Simulation summary

monoclinic BiVO$_4$(010)/SrSb$_2$O$_6$(10-12) by r2SCAN+rVV10 with HSE06 band edges -> band offset VBM(BiVO$_4$) − VBM(SrSb$_2$O$_6$) 0.863 eV, band offset CBM(BiVO$_4$) − CBM(SrSb$_2$O$_6$) -0.853 eV
AlN(0001)A covered by Mg(0001) by r2SCAN+rVV10 (remark: this method failed a lab check: work of separation) -> work of separation 2.38 J/m^2
Zn$_2$V$_2$O$_7$(110) covered by TiN(100), coincidence cell 2 by r2SCAN+rVV10 -> shortest distance across the interface 1.92 Å, interfacial dipole -2.62 eV
Mo(110)/Gd$_3$GaO$_6$(110) contact by r2SCAN+rVV10 with HSE06 band edges (remark: this method failed a lab check: a barrier's change between two metals on one substrate; 4f levels left out) -> Schottky barrier Φ$_n$ 1.64 eV, Schottky barrier Φ$_p$ 3.68 eV
CuAlS$_2$(101) covered by hexagonal BN(0001) by r2SCAN+rVV10 -> work of separation 0.261 J/m^2, shortest distance across the interface 3.13 Å, interfacial dipole -0.253 eV
ScAl$_3$(110)/ZnSe(110) contact by r2SCAN+rVV10 with HSE06 band edges (remark: this method failed a lab check: a barrier's change between two metals on one substrate) -> Schottky barrier Φ$_n$ 0.860 eV, Schottky barrier Φ$_p$ 1.48 eV
InGaP$_2$(100) [zincblende (110)]/SrTiO$_3$(100), coincidence cell 4 by r2SCAN+rVV10 with HSE06 band edges -> band offset VBM(InGaP$_2$) − VBM(SrTiO$_3$) 2.11 eV, band offset CBM(InGaP$_2$) − CBM(SrTiO$_3$) 0.560 eV
Co$_2$MnSi(111) covered by In(101) by r2SCAN+rVV10 -> work of separation 2.83 J/m^2, shortest distance across the interface 2.52 Å, contact potential difference -0.00986 eV
In$_{0.1875}$Al$_{0.125}$Ga$_{0.6875}$As–In$_{0.1875}$Al$_{0.5}$Ga$_{0.3125}$As$_{0.3125}$P$_{0.6875}$ heterointerface grown on GaAs(001) by HSE06 + SOC -> band offset CBM(In$_{0.1875}$Al$_{0.5}$Ga$_{0.3125}$As$_{0.3125}$P$_{0.6875}$) − CBM(In$_{0.1875}$Al$_{0.125}$Ga$_{0.6875}$As) 0.160 eV, band offset VBM(In$_{0.1875}$Al$_{0.125}$Ga$_{0.6875}$As) − VBM(In$_{0.1875}$Al$_{0.5}$Ga$_{0.3125}$As$_{0.3125}$P$_{0.6875}$) 0.556 eV, computed E$_g$(In$_{0.1875}$Al$_{0.125}$Ga$_{0.6875}$As) 1.23 eV, computed E$_g$(In$_{0.1875}$Al$_{0.5}$Ga$_{0.3125}$As$_{0.3125}$P$_{0.6875}$) 1.95 eV
P63/mmc AuSn(0001) on P6/mmm YGa2(0001), fit 3 by r2SCAN+rVV10 -> work of separation 3.71 J/m^2, shortest distance across the interface 2.94 Å, contact potential difference 0.971 eV
ZrS$_2$/MoSe$_2$ vdW heterojunction by r2SCAN+rVV10 -> E$_b$ 15.5 meV/Å², interlayer separation 3.44 Å, interfacial dipole 0.0928 eV
Fd-3m C(111) on P3221 SiO2(01-11), fit 4 by r2SCAN+rVV10 -> shortest distance across the interface 1.38 Å
Fm-3m SrTe(100) on I4/mmm Sr4P2O(001) by r2SCAN+rVV10 with HSE06 band edges -> band offset VBM(SrTe) − VBM(Sr$_4$P$_2$O) 0.0168 eV, band offset CBM(SrTe) − CBM(Sr$_4$P$_2$O) 0.309 eV
CuGaO$_2$(01-12) covered by Au(100) by r2SCAN+rVV10 -> shortest distance across the interface 2.72 Å, interfacial dipole 0.448 eV
Pm-3m SmRh(111) on Pnma ThSe2(001) by r2SCAN+rVV10 -> shortest distance across the interface 2.53 Å, interfacial dipole -0.429 eV
P4/nmm LaOBr(001) on Fd-3m CoCr2O4(100) by r2SCAN+rVV10 with HSE06 band edges -> band offset VBM(LaOBr) − VBM(CoCr$_2$O$_4$) -0.506 eV, band offset CBM(LaOBr) − CBM(CoCr$_2$O$_4$) 0.666 eV
(0 0 1) Rh$_2$Hf$_3$C$_2$ surface in I4/mmm, #139 by r²SCAN -> surface energy γ 1.90 J/m^2
BaNbO$_3$(100)/InSe(0001) [P-6m2] contact by r2SCAN+rVV10 with HSE06 band edges (remark: this method failed a lab check: a barrier's change between two metals on one substrate) -> Schottky barrier Φ$_n$ -0.225 eV, Schottky barrier Φ$_p$ 1.33 eV
tetragonal BaTiO$_3$(100)/Cs$_2$S$_3$(010) by r2SCAN+rVV10 with HSE06 band edges -> band offset VBM(BaTiO$_3$) − VBM(Cs$_2$S$_3$) -1.54 eV, band offset CBM(BaTiO$_3$) − CBM(Cs$_2$S$_3$) -0.669 eV
Ag(100)/La$_2$SiO$_5$(010) contact, coincidence cell 3 by r2SCAN+rVV10 with HSE06 band edges (remark: this method failed a lab check: a barrier's change between two metals on one substrate) -> Schottky barrier Φ$_n$ 2.86 eV, Schottky barrier Φ$_p$ 3.38 eV
HfSi–Si(110) interface by r²SCAN -> interfacial energy 1.43 J/m^2
Fm-3m TbN(100) on Fm-3m KF(100) by r2SCAN+rVV10 with HSE06 band edges (remark: 4f levels left out) -> band offset VBM(TbN) − VBM(KF) 6.41 eV, band offset CBM(TbN) − CBM(KF) -1.26 eV
β-Al0.75Ga1.25O3/β-AlGaO3 on β-Ga2O3(010) by a dielectric-dependent hybrid + SOC (remark: this method failed a lab check: barrier for holes) -> band offset VBM(β-Al$_{0.75}$Ga$_{1.25}$O$_3$) − VBM(β-AlGaO$_3$) 0.0168 eV
TlF(100)/CdO(100) by r2SCAN+rVV10 with HSE06 band edges -> band offset VBM(TlF) − VBM(CdO) -0.401 eV, band offset CBM(TlF) − CBM(CdO) 2.22 eV